DFT results

At the r2SCAN level, a (0001)-oriented surface of trigonal Fe5Si (space group P-3m1) (terminated by half a plane of Si over Fe) shows a surface relaxation Δz of the outer Si atoms (relative to the slab center, outward positive) of -0.28 angstrom.

At the r2SCAN level, a (011)-oriented surface of orthorhombic Ce3B2N4 (space group Immm) (terminated by half a plane of Ce over N) shows a surface relaxation Δz of the outer Ce atoms (relative to the slab center, outward positive) of -0.09 angstrom.

At the r2SCAN level, a (110)-oriented surface of cubic BiIrSe (space group P2_13) (terminated by half a plane of Se over Ir) shows a surface relaxation Δz of the outer Se atoms (relative to the slab center, outward positive) of -0.16 angstrom.

At the r2SCAN+rVV10 level, a (100)-oriented surface of monoclinic Zn3Sb2 (space group C2/m) (terminated by Zn over Sb) shows a surface relaxation Δz of the outer Zn atoms (relative to the slab center, outward positive) of -0.29 angstrom.

According to r2SCAN, a (010)-oriented surface of orthorhombic Bi2OS2 (space group Cmc2_1) (terminated by S over Bi) has a surface relaxation Δz of the outer S atoms (relative to the slab center, outward positive) of -0.15 angstrom.

According to r2SCAN, a (100)-oriented surface of tetragonal Ag5(PO4)Te (space group P4/nmm) (terminated by 2 Ag over O) has a surface relaxation Δz of the outer Ag atoms (relative to the slab center, outward positive) of -0.37 angstrom.

According to r2SCAN, a (110)-oriented surface of L21 Cu2MnSn (terminated by Cu2MnSn over Cu2MnSn) has a surface relaxation Δz of the outer Cu atoms (relative to the slab center, outward positive) of -0.07 angstrom, a surface relaxation Δz of the outer Mn atoms (relative to the slab center, outward positive) of 0.02 angstrom and a surface relaxation Δz of the outer Sn atoms (relative to the slab center, outward positive) of 0.25 angstrom.

According to r2SCAN, the (101) surface of Li2CuW2O8 (space group P-1) (ending in Li over O and O) has a surface relaxation Δz of the outer Li atoms (relative to the slab center, outward positive) of -0.52 angstrom.

At the r2SCAN+rVV10 level, the (01-2) surface of C7H7NO5U (space group P-1) (ending in H (out of O2H3) over O2H2 (out of O2H3) and C) shows a surface relaxation Δz of the outer H atoms (relative to the slab center, outward positive) of 0.01 angstrom.

According to r2SCAN+rVV10, a (10-1)-oriented surface of monoclinic BaSnSiSe4 (space group P2_1/m) (terminated by Sn over Se) has a surface relaxation Δz of the outer Sn atoms (relative to the slab center, outward positive) of -0.09 angstrom.

According to r2SCAN+rVV10, a (001)-oriented surface of monoclinic Ba3Al2S6 (space group C2/c) (terminated by Ba over S) has a surface relaxation Δz of the outer Ba atoms (relative to the slab center, outward positive) of -0.72 angstrom.

At the r2SCAN level, a (10-1)-oriented surface of monoclinic Ca5CuO6 (space group C2/m) (terminated by O over Ca5CuO4) shows a surface relaxation Δz of the outer O atoms (relative to the slab center, outward positive) of -0.19 angstrom.

At the r2SCAN level, a (001)-oriented surface of tetragonal VMo2O6 (space group P4_2/mnm) (terminated by half a plane of VO2 over Mo) shows a surface relaxation Δz of the outer V atoms (relative to the slab center, outward positive) of -0.30 angstrom and a surface relaxation Δz of the outer O atoms (relative to the slab center, outward positive) of 0.04 angstrom.

At the r2SCAN level, a (10-10)-oriented surface of trigonal Hf2N2S (space group P-3m1) (terminated by half a plane of S over HfN) shows a surface relaxation Δz of the outer S atoms (relative to the slab center, outward positive) of 0.46 angstrom.

According to r2SCAN, a (001)-oriented surface of orthorhombic CaNiIn2 (space group Cmcm) (terminated by In over CaNi) has a surface relaxation Δz of the outer In atoms (relative to the slab center, outward positive) of -0.05 angstrom.

At the r2SCAN+U level, a (01-12)-oriented surface of rhombohedral CoSnF6 (space group R-3) (terminated by half a plane of F over 2 F and CoSn) shows a surface relaxation Δz of the outer F atoms (relative to the slab center, outward positive) of 0.02 angstrom.

According to r2SCAN+U, a (01-12)-oriented surface of rhombohedral SrMnF6 (space group R-3m) (terminated by F over 2 F) has a surface relaxation Δz of the outer F atoms (relative to the slab center, outward positive) of -0.02 angstrom.

At the r2SCAN level, a (110)-oriented surface of cubic NiGaGe (space group F-43m) (terminated by half a plane of NiGaGe over NiGaGe) shows a surface relaxation Δz of the outer Ni atoms (relative to the slab center, outward positive) of -0.14 angstrom, a surface relaxation Δz of the outer Ga atoms (relative to the slab center, outward positive) of -0.17 angstrom and a surface relaxation Δz of the outer Ge atoms (relative to the slab center, outward positive) of -0.09 angstrom.

At the r2SCAN level, a (100)-oriented surface of cubic Mg3MnNi2 (space group Fd-3m) (terminated by half a plane of Mn over 2 Ni) shows a surface relaxation Δz of the outer Mn atoms (relative to the slab center, outward positive) of 0.05 angstrom.

At the r2SCAN level, the (11-20) surface of BiAlO3 (space group R3m) (ending in O over BiAlO) shows a surface relaxation Δz of the outer O atoms (relative to the slab center, outward positive) of -0.09 angstrom.

At the r2SCAN level, a (100)-oriented surface of orthorhombic NbPtSi (space group Pnma) (terminated by Nb over Pt) shows a surface relaxation Δz of the outer Nb atoms (relative to the slab center, outward positive) of -0.38 angstrom.

At the r2SCAN level, a (112)-oriented surface of tetragonal CoIr3 (space group I4/mmm) (terminated by CoIr3 over CoIr3) shows a surface relaxation Δz of the outer Co atoms (relative to the slab center, outward positive) of -0.01 angstrom and a surface relaxation Δz of the outer Ir atoms (relative to the slab center, outward positive) of -0.06 angstrom.

At the r2SCAN level, a (10-10)-oriented surface of hexagonal Re2N (space group P6_3/mmc) (terminated by Re2N over Re2N) shows a surface relaxation Δz of the outer Re atoms (relative to the slab center, outward positive) of -0.13 angstrom and a surface relaxation Δz of the outer N atoms (relative to the slab center, outward positive) of -0.10 angstrom.

At the r2SCAN level, a (10-11)-oriented surface of hexagonal NdPt2B (space group P6_222) (terminated by half a plane of Nd over NdPt) shows a surface relaxation Δz of the outer Nd atoms (relative to the slab center, outward positive) of -0.17 angstrom.